Crystal	Symmetry	System	Functional	Remark	Result
monoclinic CoSb2	P2_1/c, No. 14	r2SCAN-relaxed structure, b < a < c	PBEsol + Boltzmann transport with a constant mean free path	the same calculation in r2SCAN missed its lab check	1/(e·abs(mean RH)) at 295 K 0.507 ×10²² cm⁻³; ratio of Hall mobility to mean free path (in nm) at 295 K 1.31 cm²/Vs
LaRu2Ge2	I4/mmm, No. 139	r2SCAN-relaxed structure	r²SCAN+SOC + Boltzmann transport with a constant mean free path	the same calculation in r2SCAN missed its lab check; so anisotropic that a polycrystal's value can lie far from the mean	1/(e·abs(mean RH)) at 295 K 2.25 ×10²² cm⁻³; ratio of Hall mobility to mean free path (in nm) at 295 K 1.56 cm²/Vs
LaPtGe	I4_1md, No. 109	r2SCAN-relaxed structure	r²SCAN + Boltzmann transport with a constant mean free path	this method missed its lab check	1/(e·abs(mean RH)) at 295 K 2.93 ×10²² cm⁻³; ratio of Hall mobility to mean free path (in nm) at 295 K 0.960 cm²/Vs
HfReSi	P-62m	r2SCAN structure	PBEsol + Boltzmann transport with a constant mean free path	the same calculation in r2SCAN missed its lab check; so anisotropic that a polycrystal's value can lie far from the mean	1/(e·abs(mean RH)) at 295 K 0.330 ×10²² cm⁻³; ratio of Hall mobility to mean free path (in nm) at 295 K 5.18 cm²/Vs
Rh2Ga9	Pc, No. 7	r2SCAN-relaxed structure, b < a < c	r²SCAN+SOC + Boltzmann transport with a constant mean free path	the same calculation in r2SCAN missed its lab check	1/(e·abs(mean RH)) at 295 K 8.34 ×10²² cm⁻³; ratio of Hall mobility to mean free path (in nm) at 295 K 0.244 cm²/Vs
Nb3AsTe3	P6_3/m, No. 176	r2SCAN-relaxed structure	HSE06 + Boltzmann transport with a constant mean free path	the same calculation in r2SCAN missed its lab check; so anisotropic that a polycrystal's value can lie far from the mean	1/(e·abs(mean RH)) at 295 K 0.305 ×10²² cm⁻³; ratio of Hall mobility to mean free path (in nm) at 295 K 3.60 cm²/Vs
TlMo3Te3	P6_3/m, No. 176	r2SCAN-relaxed structure	HSE06 + Boltzmann transport with a constant mean free path	the same calculation in r2SCAN missed its lab check; without dispersion, so weakly bound layers or chains may lie too far apart; its Fermi surface is small, so slight doping could change this greatly; this method found a gap on its coarse mesh, which may be false; so anisotropic that a polycrystal's value can lie far from the mean; numerically unsure, as it hardly conducts in one direction	1/(e·abs(mean RH)) at 295 K 0.0106 ×10²² cm⁻³
B19 Mg0.5Cd0.5	-	r2SCAN-relaxed structure, b < a < c	HSE06 + Boltzmann transport with a constant mean free path	the same calculation in r2SCAN missed its lab check	1/(e·abs(mean RH)) at 295 K 3.37 ×10²² cm⁻³; ratio of Hall mobility to mean free path (in nm) at 295 K 1.42 cm²/Vs